Q: What does PBE0-D3(BJ)//ωB97X-D3(BJ) give for the gas-phase ion-pair formation e⁻ + GeMe2Et → GeMeEt⁺ + CH3⁻ + e⁻ (remark: not checked against measurements)?
A: The thermochemical threshold energy at 0 K is 9.77 eV.

Q: What does DFT (LDA) give for wurtzite AlN with Lu on 33.3% of the cation sites ((0001) film at -3% biaxial strain, one quasi-random Al32Lu16N48 cell, single domain) (remark: not checked against measurements)?
A: The piezoelectric constant e33 is 1.42 C/m², the piezoelectric constant e31 is -0.75 C/m², the piezoelectric constant e15 is -0.59 C/m² and the piezoelectric constant e31,f of a clamped film is -1.45 C/m².

Q: What does DFT-r2SCAN give for an In atom (bonded to 5 O; to 6 O without the defect; 2.62 Å from the defect) at an O vacancy holding one H (charge +1; as H on metal; the missing O was bonded to 4 In; nearest metals In at 1.8 Å, In at 2.6 Å, In at 2.6 Å, In at 3.6 Å and In at 3.6 Å) in In2O3 (amorphous) (remark: not checked against measurements; a learned potential made the glass; includes a lasting rearrangement of the glass; without the cell's charged background, about 0.2 eV higher per unit of positive charge; with the core hole its sign may differ)?
A: The initial-state In 1s binding-energy shift (relative to its element's mean in the defect-free film) is 0.19 eV and the initial-state In 1s binding-energy shift (relative to the same atom without the defect) is 0.17 eV.

Task: estimate the DFT-PBEsol result for the band of the antisymmetric C-H stretch of CH3 bonded to C (6 modes per cell) at the reacting site after the step Hf(NEtMe)4 → Hf(NEtMe)3* + NEtMe* on bare beta-Si3N4 (0001) (A_cell = 1.5 nm²) (remark: not checked against measurements; the product may have lower forms; rough, from few k-points).
Answer: infrared intensity (per cell, summed over both in-plane directions) 150 km/mol

Task: estimate the ωB97M-V without VV10//ωB97X-D3(BJ) result for gaseous Si(allyl)F3 (name: (allyl)trifluorosilane) (remark: not checked against measurements).
Answer: mean static electronic polarizability 8.85 Å³

Task: estimate the ωB97M(2)//PBE0-D3(BJ) result for the gas-phase reaction Mg(NEtMe)2 → Mg(NHMe)(NEtMe) + C2H4 (remark: not checked against measurements).
Answer: reaction enthalpy at 298 K 87.3 kJ/mol

Task: estimate the detailed balance with unit sticking on RPBE//rev-vdW-DF2 result for adsorbed CuI on Al-terminated θ-CuAl2(001) (remark: the same calculation in rev-vdW-DF2 missed its lab check on binding energies).
Answer: log10 of the desorption rate constant in s⁻¹ (200 °C) -10.5, log10 of the desorption rate constant in s⁻¹ (300 °C) -5.9 and log10 of the desorption rate constant in s⁻¹ (400 °C) -2.7

Q: What does ωB97M-V//ωB97X-D3(BJ) give for the metathesis reaction NbCl5 + Al(CH3)3 → Nb(CH3)Cl4 + Al(CH3)2Cl in the gas phase (remark: not checked against measurements)?
A: The transition-state enthalpy at 298 K (relative to the separated reactants, singlet path, step 2 of 2) is -72.4 kJ/mol.

Q: What does DFT-r2SCAN give for polar orthorhombic ZrO2 (space group 29) with cation-site Ca at 3.12% and compensating O vacancies on 1.56% of the O sublattice ((001) film with εxx = εyy = +1% in the film plane, one quasirandom Zr31CaO63 supercell, monodomain, index 1 for the long axis, index 3 for the polarization direction relative to fluorite) (remark: not checked against measurements)?
A: The elastic constant C11 is 288 GPa, the elastic constant C22 is 361 GPa, the elastic constant C33 is 357 GPa, the elastic constant C23 is 115 GPa, the elastic constant C13 is 86 GPa and the elastic constant C12 is 101 GPa.

Q: What does RPBE//rev-vdW-DF2 give for the elementary step *Al(Me-amd)I2 → *Al(Me-amd)I + *I on NiAl(110) (Al/Ni-terminated) (Me-amd: N,N'-dimethylacetamidinate) (remark: this method puts whole depositions too far uphill)?
A: The reaction energy (each species adsorbed separately) is -0.56 eV.

Q: What does r2SCAN+rVV10 give for one N2 molecule in amorphous Al2SiO5 (at one cell's bottleneck, in a ring of 2 Al, 3 Si and 5 O atoms, centred 1.59 Å from the nearest atom of the undisturbed glass, closest contact N to Al 2.05 Å, at the transition state) (remark: a learned potential made the glass)?
A: The harmonic wavenumber of the guest with the glass held still (highest mode) is 2340 cm-1, the harmonic wavenumber of the guest with the glass held still (2nd highest mode) is 450 cm-1, the harmonic wavenumber of the guest with the glass held still (3rd highest mode) is 390 cm-1, the harmonic wavenumber of the guest with the glass held still (4th highest mode) is 380 cm-1 and the harmonic wavenumber of the guest with the glass held still (5th highest mode) is 280 cm-1.

Task: estimate the r2SCAN with a full core hole result for an O atom (neighbours Ga at 1.85 Å (which has 5 O), Zn at 1.92 Å (4 O), Zn at 1.94 Å (4 O)) in In-Ga-Zn oxide (amorphous, 1:3:2 metal atomic ratio) (pristine, quenched model 3, 1 eV broadening, energies calibrated against the measured ZnO peak) (remark: such values missed their lab check; a learned potential made the glass).
Answer: onset of the O K-edge absorption (where the cross-section reaches 0.25 Mb) 532.24 eV, centroid of the O K-edge absorption (over 528 to 548 eV) 538.73 eV, peak energy of the O K-edge absorption (1st of 3 peaks) 534.7 eV, peak energy of the O K-edge absorption (2nd of 3 peaks) 540.2 eV and peak energy of the O K-edge absorption (3rd of 3 peaks) 543.5 eV